First-principles data

* RuO4 (space group C2/c), +1% biaxial strain in the (001) plane: r2SCAN+D3(BJ) longest distance from O to its first shell of neighbours 1.689 Å, strain normal to the (001) plane -0.487 %
* SnSb$_{2}$O$_{6}$ (space group No. 15): r²SCAN longest distance from O to its first shell of neighbours 2.097 Å
* C2N4O4Te3 (space group C2/c), +1.2% uniaxial strain along [010]: HSE06+D3 longest distance from O to its first shell of neighbours 1.243 Å, mean transverse strain -0.189 %
* Bi3NbO7 (space group C2221): r²SCAN longest distance from O to its first shell of neighbours 2.456 Å
* Ca2RuO4 (space group Cmce), at 16 GPa: r²SCAN longest distance from O to its first shell of neighbours 2.198 Å, change in volume -8.199 %
* C2H4O2SSe (space group Pc), at 4.5 GPa: r2SCAN+D3(BJ) longest distance from O to its first shell of neighbours 1.447 Å, change in volume -15.08 %
* Ta$_{3}$NbO$_{10}$ (space group No. 8), +1.6% biaxial strain in the (001) plane: HSE06 longest distance from O to its first shell of neighbours 2.172 Å, strain normal to the (001) plane -0.943 %
* C$_{4}$H$_{8}$N$_{10}$O$_{8}$ (space group No. 2), at 3 GPa: r2SCAN+D3(BJ) longest distance from O to its first shell of neighbours 1.345 Å, change in volume -10.52 %
* AgAlO2 (space group Pna21), +0.5% biaxial strain in the (001) plane: r²SCAN longest distance from O to its first shell of neighbours 1.765 Å, strain normal to the (001) plane -0.567 %
* C$_{17}$H$_{15}$NO$_{4}$ (space group No. 1), at 6 GPa: HSE06+D3 longest distance from O to its first shell of neighbours 1.230 Å, change in volume -19.92 %
* CaCdCu4O6 (space group Pmm2), +1% biaxial strain in the (001) plane: r²SCAN longest distance from O to its first shell of neighbours 2.040 Å, strain normal to the (001) plane -1.288 %
* C$_{6}$H$_{10}$N$_{2}$O$_{4}$ (space group No. 72), at 8 GPa: HSE06+D3 longest distance from O to its first shell of neighbours 1.261 Å, change in volume -16.70 %